DFT results

HfNbN2 in Imma, at 5 GPa / PET-OMat-S (machine-learned potential) / volume 11 Å³ per atom
Hf2Si3C5 in R3m, +1% biaxial strain in the (0001) plane / PBE / volume 13 Å³ per atom
tetragonal Ga2AlP3 in I-4m2, +0.5% strain applied along the [100] axis / PBEsol / energy relative to the unstrained cell 0.184 meV/atom / uniaxial stress, positive in tension 0.659 GPa
orthorhombic TiAl2 in Cmmm, ε_biax = +1.5% in the (001) plane / PBE / theoretical band gap 0.0 eV
cubic Ag3NbS4 in P-43m / HSE03 / theoretical smallest direct gap 2.673 eV
monoclinic Sc6GaN7 in C2/m / SevenNet-0 (machine-learned potential) / energy of formation -1.7 eV per atom
monoclinic Cu7In3 in C2 / PBE / density 8.648 g/cm³ / mean distance to the nearest neighbour 2.657 Å / lattice constant a 9.372 Å / lattice constant b 4.816 Å / lattice constant c 7.331 Å / β of the conventional cell 113.7 °
cubic TlBr in Fm-3m, in the TlI lattice / GW (G0W0 from PBE) / theoretical band gap 4.2 eV [observed: unstrained TlBr (CsCl type, Pm-3m): band gap = 2.68 eV (indirect)]